Computed values

## Ba<sub>2</sub>ZnS<sub>3</sub> (No. 62)
r2SCAN+rVV10 results
average Bader volume per Ba atom: 26.3 Å^3
average Bader volume per Zn atom: 13.3 Å^3
average Bader volume per S atom: 30.9 Å^3

## La<sub>2</sub>Au<sub>3</sub>Zn<sub>5</sub> (No. 72)
DFT-r2SCAN results
average Bader volume per La atom: 22.4 Å^3
average Bader volume per Au atom: 25.9 Å^3
average Bader volume per Zn atom: 16.1 Å^3

## La2Y3Mg2 (Cmmm)
DFT-r2SCAN results
average Bader volume per La atom: 35.5 Å^3
average Bader volume per Y atom: 28.8 Å^3
average Bader volume per Mg atom: 30.5 Å^3

## BaPbO<sub>3</sub> (No. 74)
DFT-r2SCAN results
average Bader volume per Ba atom: 23.2 Å^3
average Bader volume per Pb atom: 13.4 Å^3
average Bader volume per O atom: 14.1 Å^3

## Ba<sub>3</sub>Mg<sub>2</sub>Ag<sub>7</sub> (No. 166)
DFT-r2SCAN results
average Bader volume per Ba atom: 28.4 Å^3
average Bader volume per Mg atom: 8.3 Å^3
average Bader volume per Ag atom: 28.4 Å^3

## Sr3Ca6Mg (P21/m)
DFT-r2SCAN results
average Bader volume per Sr atom: 34.9 Å^3
average Bader volume per Ca atom: 43.7 Å^3
average Bader volume per Mg atom: 79.7 Å^3

## Ti5Nb2Au (I4/mmm)
DFT-r2SCAN results
average Bader volume per Ti atom: 12.9 Å^3
average Bader volume per Nb atom: 22.4 Å^3
average Bader volume per Au atom: 26.7 Å^3

## ScAlWO6 (P-31c)
DFT-r2SCAN results
average Bader volume per Sc atom: 8.7 Å^3
average Bader volume per Al atom: 3.1 Å^3
average Bader volume per W atom: 8.4 Å^3
average Bader volume per O atom: 12.7 Å^3

## Bi<sub>3</sub>TcO<sub>7</sub> (No. 4)
DFT-r2SCAN results
average Bader volume per Bi atom: 17.8 Å^3
average Bader volume per Tc atom: 10.1 Å^3
average Bader volume per O atom: 13.5 Å^3

## Li2SrMnCl6 (R3)
r2SCAN+U results
average Bader volume per Li atom: 3.8 Å^3
average Bader volume per Sr atom: 18.9 Å^3
average Bader volume per Mn atom: 11.8 Å^3
average Bader volume per Cl atom: 31.8 Å^3

## HfRuGa<sub>5</sub> (No. 123)
DFT-r2SCAN results
average Bader volume per Hf atom: 14.8 Å^3
average Bader volume per Ru atom: 18.8 Å^3
average Bader volume per Ga atom: 16.6 Å^3

## FeTiTe (No. 216)
DFT-r2SCAN results
average Bader volume per Fe atom: 14.3 Å^3
average Bader volume per Ti atom: 10.8 Å^3
average Bader volume per Te atom: 24.8 Å^3

## ReF<sub>5</sub> (No. 15)
r2SCAN+rVV10 results
average Bader volume per Re atom: 10.1 Å^3
average Bader volume per F atom: 13.6 Å^3

## MgSnP<sub>2</sub> (No. 122)
DFT-r2SCAN results
average Bader volume per Mg atom: 6.9 Å^3
average Bader volume per Sn atom: 22.4 Å^3
average Bader volume per P atom: 35.4 Å^3

## FeCo (No. 12)
DFT-r2SCAN results
average Bader volume per Fe atom: 11.1 Å^3
average Bader volume per Co atom: 11.7 Å^3

## C<sub>20</sub>H<sub>20</sub>N<sub>4</sub> (No. 2)
r2SCAN+rVV10 results
average Bader volume per C atom: 9.7 Å^3
average Bader volume per H atom: 6.5 Å^3
average Bader volume per N atom: 17.2 Å^3

## Sc<sub>8</sub>CAs<sub>3</sub>Se<sub>3</sub> (No. 166)
DFT-r2SCAN results
average Bader volume per Sc atom: 12.5 Å^3
average Bader volume per C atom: 19.5 Å^3
average Bader volume per As atom: 32.7 Å^3
average Bader volume per Se atom: 31.9 Å^3

## Rh<sub>3</sub>PtSi<sub>2</sub> (No. 26)
DFT-r2SCAN results
average Bader volume per Rh atom: 15.2 Å^3
average Bader volume per Pt atom: 17.3 Å^3
average Bader volume per Si atom: 9.0 Å^3

## Sc<sub>2</sub>Mg<sub>2</sub>Pd<sub>3</sub> (No. 166)
DFT-r2SCAN results
average Bader volume per Sc atom: 11.4 Å^3
average Bader volume per Mg atom: 7.6 Å^3
average Bader volume per Pd atom: 31.0 Å^3

## Ca2MgNi16 (R3m)
DFT-r2SCAN results
average Bader volume per Ca atom: 12.2 Å^3
average Bader volume per Mg atom: 5.1 Å^3
average Bader volume per Ni atom: 13.1 Å^3

## ordered FrI₀.₂₅Cl₀.₇₅ (Cmmm)
r2SCAN+rVV10 results
average Bader volume per Fr atom: 45.9 Å^3
average Bader volume per I atom: 59.4 Å^3
average Bader volume per Cl atom: 41.0 Å^3

## Mg<sub>2</sub>Ag<sub>3</sub>Zn<sub>2</sub> (No. 12)
DFT-r2SCAN results
average Bader volume per Mg atom: 6.1 Å^3
average Bader volume per Ag atom: 23.7 Å^3
average Bader volume per Zn atom: 16.9 Å^3

## La<sub>2</sub>NiAl<sub>6</sub>Si<sub>4</sub> (No. 166)
DFT-r2SCAN results
average Bader volume per La atom: 23.1 Å^3
average Bader volume per Ni atom: 29.9 Å^3
average Bader volume per Al atom: 8.8 Å^3
average Bader volume per Si atom: 33.3 Å^3

## Cs2LiScI6 (P-3m1)
r2SCAN+rVV10 results
average Bader volume per Cs atom: 41.0 Å^3
average Bader volume per Li atom: 4.0 Å^3
average Bader volume per Sc atom: 11.2 Å^3
average Bader volume per I atom: 49.9 Å^3

## Zr<sub>4</sub>GaC<sub>2</sub>Bi (No. 187)
DFT-r2SCAN results
average Bader volume per Zr atom: 14.3 Å^3
average Bader volume per Ga atom: 25.8 Å^3
average Bader volume per C atom: 15.1 Å^3
average Bader volume per Bi atom: 29.8 Å^3

## Ba3Mg2 (P-3m1)
DFT-r2SCAN results
average Bader volume per Ba atom: 43.8 Å^3
average Bader volume per Mg atom: 58.1 Å^3

## Zr<sub>6</sub>CuP<sub>2</sub> (No. 189)
DFT-r2SCAN results
average Bader volume per Zr atom: 17.2 Å^3
average Bader volume per Cu atom: 20.0 Å^3
average Bader volume per P atom: 23.7 Å^3

## Ca<sub>2</sub>Ir<sub>3</sub>PtGa<sub>4</sub> (No. 115)
DFT-r2SCAN results
average Bader volume per Ca atom: 13.3 Å^3
average Bader volume per Ir atom: 25.6 Å^3
average Bader volume per Pt atom: 22.7 Å^3
average Bader volume per Ga atom: 14.0 Å^3

## YbFeNiGe<sub>2</sub> (No. 119)
DFT-r2SCAN results
average Bader volume per Yb atom: 15.7 Å^3
average Bader volume per Fe atom: 13.2 Å^3
average Bader volume per Ni atom: 14.3 Å^3
average Bader volume per Ge atom: 19.2 Å^3

## Ba<sub>2</sub>As<sub>2</sub>TeO<sub>9</sub> (No. 2)
DFT-r2SCAN results
average Bader volume per Ba atom: 24.8 Å^3
average Bader volume per As atom: 7.9 Å^3
average Bader volume per Te atom: 19.0 Å^3
average Bader volume per O atom: 16.2 Å^3

## ordered TlI<sub>0.8</sub>Cl<sub>0.2</sub> (No. 79)
r2SCAN+rVV10 results
average Bader volume per Tl atom: 33.6 Å^3
average Bader volume per I atom: 49.0 Å^3
average Bader volume per Cl atom: 33.7 Å^3

## CePt5Sb (P-1)
DFT-r2SCAN results
average Bader volume per Ce atom: 18.6 Å^3
average Bader volume per Pt atom: 18.8 Å^3
average Bader volume per Sb atom: 17.4 Å^3